r2SCAN+rVV10 gives the reaction AlMe2(OiPr) → AlMe(OiPr)* + Me* (dissociative adsorption) on bare β-Si3N4(0001) (1.50 nm² cell) an Al-N bond length of the newly formed bond in the product of 1.93 angstrom and a C-Si bond length of the newly formed bond in the product of 1.84 angstrom.
r2SCAN+rVV10 gives the reaction N-H* + AlMe3 → N-AlMe2* + CH4 (first ligand exchange) on SiO2(101) (α-cristobalite, 4.9 NH2/nm²) (1.63 nm² cell) (remark: the surface is metastable, as it has a lower form) a length of the newly formed Al–N bond in the product of 1.80 angstrom.
r2SCAN+rVV10 predicts that the reaction AlCl3(g) → AlCl2* + Cl* (dissociative adsorption; AlCl2 goes to the N atom and Cl to the Ga atom) at two bonded surface atoms (bare Ga and bare N) on pristine GaN(11-20) (1.14 nm² cell) has a length of the newly formed Al–N bond in the product of 2.00 angstrom and a length of the newly formed Cl–Ga bond in the product of 2.16 angstrom.